Calculations on [WO2(C4H4O5)(OH)]- (solvent: water) (distorted octahedral, singlet, ligand bound by 1 alcohol O and 2 carboxyl O, protonated at carboxyl O; ligand, in any protonation state: L-malate) with B3LYP-D4/C-PCM with no outer waters yield a highest harmonic frequency of 3790 cm-1.
Calculations on the [Mn(H2PO4)(OH)(H2O)4]⁺ cation in water (octahedral, quintet, ligand bound by 1 phosphoryl O, protonated at phosphoryl O ×2; ligand, in any protonation state: phosphate) with B3LYP-D4/C-PCM with no outer waters yield a highest harmonic frequency of 3823 cm-1.
Calculations on [VF3(OH)(H2O)2]- (solvent: water) (distorted octahedral, spin triplet) with B3LYP-D4/C-PCM with no outer waters yield a highest harmonic frequency of 3837 cm-1.
With B3LYP-D4/C-PCM with no outer waters, we obtain for [Mn(C6H4O2)(OH)(H2O)2]- (solvent: water) (distorted trigonal bipyramidal, sextet, ligand bound by 2 phenolic O; ligand, in any protonation state: catecholate) a highest harmonic frequency of 3836 cm-1.
Calculations on aqueous [Rh(C2H4NO2)(H2O)4]²⁺ (octahedral, singlet, ligand bound by 1 amine N and 1 carboxyl O; ligand, in any protonation state: glycinate) with B3LYP-D4/C-PCM with no outer waters yield a highest harmonic frequency of 3783 cm-1.
With B3LYP-D4/C-PCM with no outer waters, we obtain for the [Zr(H3SiO4)2(H2O)6]²⁺ complex in water (dodecahedral, singlet, ligand bound by 2 O, protonated at O ×6; ligand, in any protonation state: silicate) a highest harmonic frequency of 3832 cm-1.
Calculations on [Co(CH2N5)2(OH)(H2O)]- (solvent: water) (tetrahedral, quartet, ligand bound by 2 ring N; ligand, in any protonation state: 5-aminotetrazolate) with B3LYP-D4/C-PCM with no outer waters yield a highest harmonic frequency of 3817 cm-1.
Calculations on [WCl2(OH)3(H2O)]- (solvent: water) (octahedral structure, 2S + 1 = 3) with B3LYP-D4/C-PCM with no outer waters yield a highest harmonic frequency of 3819 cm-1.
With B3LYP-D4/C-PCM with no outer waters, we obtain for the aqueous [TeO2(C6H4O2)(OH)2]²⁻ ion (octahedral, singlet, ligand bound by 2 phenolic O; ligand, in any protonation state: catecholate) a highest harmonic frequency of 3756 cm-1.
With B3LYP-D4/C-PCM with no outer waters, we obtain for [CeF3(OH)(H2O)3] (solvent: water) (spin singlet, pentagonal-bipyramidal coordination) a highest harmonic frequency of 3838 cm-1.
Calculations on [Ge(C6H4O2)(H2O)] (solvent: water) (trigonal pyramidal, singlet, ligand bound by 2 phenolic O; ligand, in any protonation state: catecholate) with B3LYP-D4/C-PCM with no outer waters yield a highest harmonic frequency of 3798 cm-1.
With B3LYP-D4/C-PCM with no outer waters, we obtain for [Mg(H3SiO4)(OH)(H2O)4] (solvent: water) (octahedral, singlet, ligand bound by 1 O, protonated at O ×3; ligand, in any protonation state: silicate) a highest harmonic frequency of 3840 cm-1.